First-principles data

Formula  Space group  Method  Calculated band gap E_g [eV]  expt.
GaS (gallium(II) sulfide)  Cm, #8  HISS  2.65  GaS (phase not stated): band gap 2.5 eV (indirect, bulk)
In₃As₂Sb  Cmc2₁, #36  DFT-LDA  0.00  -